DFT results

Q: What does r²SCAN+rVV10 give for nickel incorporated on the copper sublattice in KCuS (#62) (1 in 8) (remark: doubtful: it includes the strain energy of another functional's geometry)?
A: The ΔE_sub is 0.62 eV.

Q: What does PBEsol+DMFT give for the La2NiAgZn(010) surface (#11) (6.7 Å film)?
A: The maximum long-time d-shell magnetic moment in the paramagnetic phase is 0.049 Bohr magnetons, the maximum instantaneous local moment of a d shell is 1.020 Bohr magnetons and the mass enhancement factor is 1.046.